Computed values

We ran DD-PBE0 + transition-state theory with r2SCAN prefactors on O-site vacancy in a low-density amorphous InGaZnO4 model (5.24 g/cm³) (N = 168 atoms, sample 2) (remark: a learned potential made the glass; not checked against measurements) and found that its log₁₀ D_q (cm² s⁻¹), q = +2, at 100 °C is -22.7, its log₁₀ D_q (cm² s⁻¹), q = +2, at 200 °C is -18.3, its log₁₀ D_q (cm² s⁻¹), q = +2, at 300 °C is -15.5 and its log₁₀ D_q (cm² s⁻¹), q = +2, at 400 °C is -13.6.